r2SCAN run on RhAsSe (Pca21, no. 29) finished: hole mass (along b) = 0.43 m_e, hole mass (along a) = 0.44 m_e, hole mass (along c) = 0.52 m_e